DFT results

When tetragonal YRhGa6 (space group P4/mmm) is calculated with DFT-r2SCAN, the unscreened plasma energy of free electrons is 5.40 eV, the least unscreened plasma energy over polarisations is 4.81 eV, the lowest plasmon is 14.57 eV, the plasmonic quality −ε1/ε2 at 633 nm is 0.03, the sunlight absorbed by an opaque piece is 37 % and the daylight through a 10 nm film is 18 %. We ran DFT-r2SCAN on tetragonal Ru2Ga (space group I4/mmm) and found that its unscreened plasma energy of free electrons is 4.83 eV, its least unscreened plasma energy over polarisations is 4.27 eV, its lowest plasmon is 14.60 eV, its sunlight absorbed by an opaque piece is 37 %, its daylight through a 10 nm film is 13 % and its width of hyperbolic range is 0.00 eV.